{"formula": "ScAgO2", "sg": "P3m1", "xc": "DFT (PBE)", "remark": "doubtful", "harmonic mean of the directional hole effective masses [m₀]": 2.879}
{"formula": "ordered MgZr0.5Ti0.5S3", "sg": "R3", "xc": "DFT (PBE)", "ΔH_f [eV per atom]": -1.38}
{"formula": "RuTiO4", "sg": "P-421m", "case": "+1% uniaxial strain along [001]", "xc": "DFT (PBE)", "remark": "without LO-TO splitting", "highest Γ-point phonon frequency [1/cm]": 703}
{"formula": "ordered YSc0.5In0.5N2", "sg": "C2/m", "case": "-1% biaxial strain in the (100) plane", "xc": "DFT (LDA)", "V/N [Å3/atom]": 12.6}
{"formula": "MoSiC2", "sg": "P3m1", "case": "+1.6% biaxial strain in the (10-10) plane", "xc": "DFT (LDA)", "V/N [Å3/atom]": 11.3}
{"formula": "HfSnS2Se2", "case": "sheet", "xc": "DFT (PBE)", "lattice parameter a [Å]": 3.720, "lattice parameter b [Å]": 6.606, "average nearest-neighbor distance [Å]": 2.590, "thickness t measured between outermost atomic centres [Å]": 3.088, "shortest Sn–neighbor distance in the first coordination shell [Å]": 2.620, "maximum first-shell Sn–neighbour separation r_max [Å]": 2.809}
{"formula": "W4S5Se3", "sg": "Pm", "case": "Pm order with 45% unlike pairs", "xc": "DFT (LDA)", "remark": "doubtful: it includes the strain energy of another functional's geometry", "ΔH_f [eV per atom]": -0.87}
{"formula": "GaSc4YN6", "sg": "Cm", "xc": "PET-OMat-S (machine-learned potential)", "V/N [Å3/atom]": 11.9}
{"formula": "tantalum disilicide", "sg": "I4/mmm", "xc": "DFT (PBEsol)", "lattice parameter a [Å]": 3.254, "unit-cell edge length c [Å]": 8.156, "density [g/cm^3]": 9.119, "average nearest-neighbor distance [Å]": 2.665, "shortest interatomic distance involving Ta [Å]": 2.680, "lab value": "TaSi2 (CrSi2 type (C40), P6222): density = 9.072 g/cm³ (X-ray density)"}
{"formula": "AlGa4InN6", "sg": "P3m1", "case": "-2% uniaxial strain along [0001]", "xc": "PBE0@PBE", "computed bandgap [eV]": 3.06}
{"formula": "Hf2TiSiO8", "sg": "I-4m2", "case": "+1% biaxial strain in the (001) plane", "xc": "DFT (PBE)", "computed bandgap [eV]": 3.89}
{"formula": "NaSb", "sg": "P21/c", "case": "-0.8% biaxial strain in the (100) plane", "xc": "PET-MAD-S 1.6+D3(BJ) (machine-learned potential)", "E_strained − E_unstrained [meV per atom]": 0.640, "mean biaxial stress (tension positive) [GPa]": -0.460}